| Formula | Space group | Case | Functional | Calculated E_g [eV] |
|---|---|---|---|---|
| Cu7Al3 | C2/m | (100) surface, 12.8 Å film | HISS | 0.00 |
| Ta3Nb4Rh | P4/mmm, no. 123 | (110) surface plane, 6.9 Å thick film | HSE06 hybrid DFT | 0.00 |